When BaSrZrNbO6 (R-3, rhombohedral) is calculated with HSE06, the calculated energy gap is 2.03 eV.